r²SCAN run on Y-In-Ga-Sn compound YInGaSn (space group Pmmm) finished: ε_2 at 3 eV excluding the intraband (Drude) term = 14, ε_2 at 5 eV excluding the intraband (Drude) term = 6.5
r²SCAN run on Ta-Cr-Ru compound Ta₆CrRu (space group I4/mmm) finished: ε_2 at 0.5 eV excluding the intraband (Drude) term = 63, ε_2 at 0.75 eV excluding the intraband (Drude) term = 36, ε_2 at 1 eV excluding the intraband (Drude) term = 35, ε_2 at 1.25 eV excluding the intraband (Drude) term = 35, ε_2 at 1.5 eV excluding the intraband (Drude) term = 31, ε_2 at 2 eV excluding the intraband (Drude) term = 23
r²SCAN run on Ba-Au-Ga compound Ba₂AuGa₇ (space group P-4m2) finished: ε_2 at 0.5 eV excluding the intraband (Drude) term = 69, ε_2 at 0.75 eV excluding the intraband (Drude) term = 37, ε_2 at 1 eV excluding the intraband (Drude) term = 26, ε_2 at 1.25 eV excluding the intraband (Drude) term = 21, ε_2 at 1.5 eV excluding the intraband (Drude) term = 22, ε_2 at 2 eV excluding the intraband (Drude) term = 24
r²SCAN run on Ca-La-Pd-Zn compound CaLaPdZn (space group F-43m) finished: ε_2 at 3 eV excluding the intraband (Drude) term = 8.0, ε_2 at 5 eV excluding the intraband (Drude) term = 11